Within HSE06-D3(BJ)//r2SCAN+rVV10 with a CCSD(T) cluster correction, the etch step (*O)SiF3 + CF3(g) → *O• + SiF3(CF3)(g) (CF3• breaking the last Si-O back bond, from the Si side; once the site has reacted with 2 HF) on amorphous SiO2 with 4.1 F per nm² (at a site where one Si atom starts bonded to F at 1.56, F at 1.57, F at 1.57, O at 1.60 Å, 1.45 nm² cell) (remark: this method missed its lab check on barriers; a lower path may exist; one patch of a glass that a learned potential made; one site of one small amorphous model; other bonds change too; semilocal DFT tends to lower or remove radicals' barriers; the surface is metastable, as it has a lower form) is found to have a reverse barrier from the adsorbed products of 0.88 eV and an overall barrier height with desorption, max(E_j − E_i) for state j after state i of 3.64 eV.